First-principles data

| Crystal | Case | Method | Remark | E_removal (easiest site found, any ligands from the surface) [eV] |
|---|---|---|---|---|
| bare buckled-dimer Si(100), p(2×2) cell, following hydrogen adsorption to 8.5 × 10¹⁴ cm⁻² | removal of one surface atom as SiH2(g), surface area of 1.18 nm² per cell | rev-vdW-DF2//r²SCAN+rVV10 | not checked against measurements; a rebuilt layer, which a real surface needn't reach; an upper bound | 4.35 |
| restructured amorphous Al2O3 surface bearing OH groups following uptake of 5.4 HCl per nm² | removal of one surface atom as AlCl3(g), surface area of 1.11 nm² per cell | HSE06//r²SCAN+rVV10 | not checked against measurements; a rebuilt layer, which a real surface needn't reach; an upper bound; one patch of a glass that a learned potential made | 2.26 |
| S-covered Ni(100) at a coverage of 4.2 S atoms/nm², starting from the clean surface | removal of one surface atom as Ni(g), surface area of 0.96 nm² per cell | r²SCAN+rVV10 | not checked against measurements; an upper bound | 5.80 |
| F-covered Mo(100) at a coverage of 10.1 F atoms/nm², starting from the clean surface | removal of one surface atom as MoF4(g), surface area of 0.79 nm² per cell | rev-vdW-DF2//r²SCAN+rVV10 | not checked against measurements; an upper bound; r2SCAN+rVV10's magnetism here may be an artefact | 6.65 |
| initially bare TiN(100), after replacing 8.4 N per nm² by 3 F each | removal of one surface atom as NF3(g), 0.71 nm² cell | r²SCAN+rVV10 | not checked against measurements; a rebuilt layer, which a real surface needn't reach; an upper bound | 17.34 |
| N-covered Cu(111) at a coverage of 1.5 N atoms/nm², starting from the clean surface | removal of one surface atom as Cu(g), surface area of 0.66 nm² per cell | r²SCAN+rVV10 | not checked against measurements; an upper bound | 4.91 |
| rearranged F-containing amorphous HfO2 after adsorption of 3.3 HF/nm² | removal of one surface atom as H2O(g), surface area of 1.20 nm² per cell | RPBE//r²SCAN+rVV10 | not checked against measurements; a rebuilt layer, which a real surface needn't reach; an upper bound; one patch of a glass that a learned potential made | 0.84 |
| F-covered RuAl(110) at a coverage of 8.0 F atoms/nm², starting from the clean surface | removal of one surface atom as AlF3(g), surface area of 1.00 nm² per cell | rev-vdW-DF2//r²SCAN+rVV10 | not checked against measurements; a rebuilt layer, which a real surface needn't reach; an upper bound; r2SCAN+rVV10's magnetism here may be an artefact | 3.76 |
| initially bare In2O3(111) slab in the bixbyite structure with 3.4 O/nm² removed and 2 Br added in place of each | removal of one surface atom as InBr3(g), surface area of 1.78 nm² per cell | RPBE//r²SCAN+rVV10 | not checked against measurements; a rebuilt layer, which a real surface needn't reach; an upper bound | 0.61 |
| H-covered Ir(111) at a coverage of 11.8 H atoms/nm², starting from the clean surface | removal of one surface atom as IrH(g), surface area of 0.76 nm² per cell | r²SCAN+rVV10 | not checked against measurements; an upper bound | 7.89 |
| rearranged form of bare C54-TiSi2(001), after adsorbing 11.5 Cl per nm² | removal of one surface atom as SiCl4(g), surface area of 1.57 nm² per cell | r²SCAN+rVV10 | not checked against measurements; a rebuilt layer, which a real surface needn't reach; an upper bound | 1.36 |
| Br-covered Al(110) at a coverage of 1.1 Br atoms/nm², starting from the clean surface | removal of one surface atom as AlBr(g), surface area of 0.90 nm² per cell | RPBE//r²SCAN+rVV10 | not checked against measurements; an upper bound | 1.76 |
| rearranged clean β-Ga2O3(010) following O → 2 F substitution at 10.2 sites/nm² | removal of one surface atom as GaF3(g), surface area of 1.37 nm² per cell | r²SCAN+rVV10 | not checked against measurements; a rebuilt layer, which a real surface needn't reach; an upper bound | 2.90 |
| AlN(10-10), with one OH on each top Al and one H on each top N, after adsorbing 4.3 HF per nm² | removal of one surface atom as NH3(g), 0.93 nm² cell | r²SCAN+rVV10 | not checked against measurements; a rebuilt layer, which a real surface needn't reach; an upper bound; the starting surface has a lower form | 0.59 |
| Si0.5Ge0.5(100)-(2×1), with one H on each dimer atom, after adsorbing 3.3 HCl per nm² | removal of one surface atom as GeH2(g), 1.23 nm² cell | r²SCAN+rVV10 | not checked against measurements; a rebuilt layer, which a real surface needn't reach; an upper bound; one random arrangement of the alloy | 2.96 |
| bare Pt(110) | removal of one surface atom as Pt(g), 0.87 nm² cell | rev-vdW-DF2//r²SCAN+rVV10 | not checked against measurements; an upper bound; its electronic state is in doubt; r2SCAN+rVV10's magnetism here may be an artefact | 5.86 |
| Cl-covered Ag(100) at a coverage of 3.0 Cl atoms/nm², starting from the clean surface | removal of one surface atom as Ag(g), surface area of 1.33 nm² per cell | r²SCAN+rVV10 | not checked against measurements; an upper bound | 3.52 |
| restructured amorphous InGaZnO4 surface bearing OH groups following uptake of 1.7 HCl per nm² | removal of one surface atom as H2O(g), surface area of 1.16 nm² per cell | HSE06//r²SCAN+rVV10 | not checked against measurements; a rebuilt layer, which a real surface needn't reach; an upper bound; one patch of a glass that a learned potential made | 0.68 |
| initially bare monoclinic ZrO2(-111), after adsorbing 10.5 HBr per nm² | removal of one surface atom as ZrBr4(g), 1.33 nm² cell | rev-vdW-DF2//r²SCAN+rVV10 | not checked against measurements; a rebuilt layer, which a real surface needn't reach; an upper bound | 1.20 |
| F-covered InP(110) at a coverage of 8.2 F atoms/nm², starting from the clean surface | removal of one surface atom as PF3(g), surface area of 1.47 nm² per cell | RPBE//r²SCAN+rVV10 | not checked against measurements; a rebuilt layer, which a real surface needn't reach; an upper bound | 0.16 |
| wurtzite ZnO(0001) surface, pre-fluorinated with 5.6 bridging F per nm², onto which 1.8 HF per nm² have been adsorbed | removal of one surface atom as H2O(g), surface area of 1.08 nm² per cell | rev-vdW-DF2//r²SCAN+rVV10 | not checked against measurements; a rebuilt layer, which a real surface needn't reach; an upper bound; the polar slab has an unscreened field | 1.93 |
| F-covered W(110) at a coverage of 1.2 F atoms/nm², starting from the clean surface | removal of one surface atom as W(g), surface area of 0.85 nm² per cell | RPBE//r²SCAN+rVV10 | not checked against measurements; an upper bound | 8.83 |
| bare buckled-dimer Ge(100), p(2×2) cell, following nitrogen adsorption to 12.5 × 10¹⁴ cm⁻² | removal of one surface atom as Ge(g), surface area of 1.28 nm² per cell | rev-vdW-DF2//r²SCAN+rVV10 | not checked against measurements; a rebuilt layer, which a real surface needn't reach; an upper bound | 4.23 |
| rearranged form of amorphous Ta2O5 with OH, after adsorbing 1.6 HF per nm² | removal of one surface atom as H2O(g), 1.27 nm² cell | rev-vdW-DF2//r²SCAN+rVV10 | not checked against measurements; an upper bound; one patch of a glass that a learned potential made | 0.96 |
| hydroxylated hexagonal La2O3(0001) (rearranged, surface OH) with 0.8 HF/nm² adsorbed | removal of one surface atom as H2O(g), surface area of 1.20 nm² per cell | RPBE//r²SCAN+rVV10 | not checked against measurements; a rebuilt layer, which a real surface needn't reach; an upper bound | 0.75 |
| rearranged form of amorphous SiO2 with OH, after adsorbing 4.1 HF per nm² | removal of one surface atom as SiF4(g), 1.45 nm² cell | RPBE//r²SCAN+rVV10 | not checked against measurements; a rebuilt layer, which a real surface needn't reach; an upper bound; one patch of a glass that a learned potential made | 3.72 |
| initially bare CoSi2(111), ending in a Si-Co-Si trilayer, after adsorbing 8.2 H per nm² | removal of one surface atom as SiH4(g), surface area of 1.10 nm² per cell | RPBE//r²SCAN+rVV10 | not checked against measurements; an upper bound | 2.18 |
| O-covered Rh(100) at a coverage of 3.5 O atoms/nm², starting from the clean surface | removal of one surface atom as Rh(g), surface area of 1.15 nm² per cell | rev-vdW-DF2//r²SCAN+rVV10 | not checked against measurements; an upper bound | 6.54 |
| O-substituted monolayer MoS2 (8.6 S replaced per nm², 2 O per replaced S) | removal of one surface atom as SO2(g), surface area of 1.40 nm² per cell | r²SCAN+rVV10 | not checked against measurements; a rebuilt layer, which a real surface needn't reach; an upper bound | 0.48 |
| initially clean diamond(100)-(2×1) with symmetric dimers after adsorption of 15.8 O atoms per nm² | removal of one surface atom as CO2(g), surface area of 1.01 nm² per cell | RPBE//r²SCAN+rVV10 | not checked against measurements; a rebuilt layer, which a real surface needn't reach; an upper bound; r2SCAN+rVV10's magnetism here may be an artefact | 1.90 |
| hydroxylated rutile SnO2(110), with 4.7 terminal OH and 4.7 bridging OH per nm², after adsorbing 0.8 HF per nm² | removal of one surface atom as H2O(g), surface area of 1.29 nm² per cell | r²SCAN+rVV10 | not checked against measurements; an upper bound; sensitive to the slab's thickness | 0.71 |
| initially bare α-MoO3(010), after adsorbing 3.1 HF per nm² | removal of one surface atom as H2O(g), 1.29 nm² cell | HSE06//r²SCAN+rVV10 | not checked against measurements; an upper bound; the slab may be too thin | 1.06 |